{"compound": "Si4C3Ge", "space_group": "P-43m", "system": "+1.5% biaxial strain in the (001) plane", "method": "r2SCAN meta-GGA", "energy relative to the unstrained cell [meV/atom]": 5.618, "mean in-plane stress, positive in tension [GPa]": 4.663}
{"compound": "Al3P2Sb", "space_group": "I-4m2", "system": "+1% biaxial strain in the (001) plane", "method": "DFT-LDA", "energy relative to the unstrained cell [meV/atom]": 1.481, "mean in-plane stress, positive in tension [GPa]": 1.079}
{"compound": "B4P3Sb", "space_group": "P3m1", "system": "+0.5% uniaxial strain along [1-100]", "method": "GFN1-xTB (tight binding)", "energy relative to the unstrained cell [meV/atom]": 0.314, "uniaxial stress, positive in tension [GPa]": 1.528}
{"compound": "CuPt-ordered GaAlAs2", "system": "+1.5% biaxial strain in the (0001) plane", "method": "DFT (PBEsol)", "energy relative to the unstrained cell [meV/atom]": 4.666, "mean in-plane stress, positive in tension [GPa]": 2.263}
{"compound": "strontium lithium hafnium selenide Sr2Li2HfSe5", "space_group": "C2/m", "system": "-1.5% biaxial strain in the (001) plane", "method": "PET-OMAD-S (machine-learned potential)", "energy relative to the unstrained cell [meV/atom]": 3.154, "mean in-plane stress, positive in tension [GPa]": -1.460}
{"compound": "strontium tin selenide SrSn4Se5", "space_group": "Immm", "system": "-3% uniaxial strain along [010]", "method": "DFT (PBEsol)", "energy relative to the unstrained cell [meV/atom]": 11.72, "uniaxial stress, positive in tension [GPa]": -4.792}
{"compound": "BaRh2Sn", "space_group": "R-3m", "system": "+1.5% uniaxial strain along [0001]", "method": "PET-OMAD-S (machine-learned potential)", "energy relative to the unstrained cell [meV/atom]": 1.319, "uniaxial stress, positive in tension [GPa]": 1.150}
{"compound": "alpha-beryllium oxide", "system": "+0.75% biaxial strain in the (11-20) plane", "method": "PET-MAD-S 1.6+D3(BJ) (machine-learned potential)", "energy relative to the unstrained cell [meV/atom]": 1.155, "mean in-plane stress, positive in tension [GPa]": 3.700}
{"compound": "CdZn3SeTe3", "space_group": "Amm2", "system": "+0.5% biaxial strain in the (010) plane", "method": "DFT (PBEsol)", "energy relative to the unstrained cell [meV/atom]": 0.398, "mean in-plane stress, positive in tension [GPa]": 0.455}
{"compound": "CdBe2S2Se", "space_group": "Imm2", "system": "+1.6% uniaxial strain along [100]", "method": "r2SCAN meta-GGA", "energy relative to the unstrained cell [meV/atom]": 1.559, "uniaxial stress, positive in tension [GPa]": 1.681}
{"compound": "InAl2N3", "space_group": "I-4m2", "system": "-1.5% uniaxial strain along [110]", "method": "PET-MAD-S 1.6 (machine-learned potential)", "energy relative to the unstrained cell [meV/atom]": 1.350, "uniaxial stress, positive in tension [GPa]": -2.357}
{"compound": "CdZn2S2Se", "space_group": "C222", "system": "+0.5% biaxial strain in the (001) plane", "method": "PET-MAD-S 1.6 (machine-learned potential)", "energy relative to the unstrained cell [meV/atom]": 0.335, "mean in-plane stress, positive in tension [GPa]": 0.542}
{"compound": "CaWO4", "space_group": "I41/a", "system": "-1.5% uniaxial strain along [001]", "method": "SevenNet-l3i5 (machine-learned potential)", "energy relative to the unstrained cell [meV/atom]": 0.882, "uniaxial stress, positive in tension [GPa]": -1.400}
{"compound": "LiH", "space_group": "R3m", "system": "-4.5% biaxial strain in the (0001) plane, other dimensions held", "method": "rev-vdW-DF2", "energy relative to the unstrained cell [meV/atom]": 12.61, "mean in-plane stress, positive in tension [GPa]": -5.902}
{"compound": "AlSb", "space_group": "F-43m", "system": "+0.75% shear strain between [110] and [001]", "method": "optB88-vdW", "energy relative to the unstrained cell [meV/atom]": 0.201, "shear stress [GPa]": 0.285}
{"compound": "cubic CdO2", "space_group": "Pa-3", "system": "-3.6% biaxial strain in the (110) plane", "method": "r2SCAN+D3(BJ)", "energy relative to the unstrained cell [meV/atom]": 16.37, "mean in-plane stress, positive in tension [GPa]": -5.826}